Calculated properties

The (100) surface of V2RhGa [I4/mmm] (4.1 Å film) was studied in r2SCAN (remark: doubtful: the average over energy may be far from the value at the Fermi level itself, and can even change the other way), where its density of states within about 0.2 eV of the Fermi level equals 0.793 states/eV per atom.
The (101) surface of BaAl2Si2 [I4/mmm] (8.0 Å film) was studied in r2SCAN, where its density of states within about 0.2 eV of the Fermi level equals 0.286 states/eV per atom.
Within HSE06, a (100) slab of Pt<sub>5</sub>Cu [C2/m, monoclinic] (film thickness 11.6 Å) is found to have a density of states within about 0.2 eV of the Fermi level of 0.738 states/eV per atom.
Within PBEsol, a (110)-cut slab of CeAl (thickness of about 9 Å, with substitution of the outermost Ce by La) is found to have a density of states within about 0.2 eV of the Fermi level of 2.348 states/eV per atom, a spin polarisation near the Fermi level of 43.61 % and a largest spin moment on one atom of 0.665 μB.